Within PBE+U, a 2D form of Cr2O2BrCl (remark: doubtful: it includes the strain energy of another functional's geometry) is found to have an energy of mixing from CrOBr and CrOCl as such sheets of -2.113 meV/atom.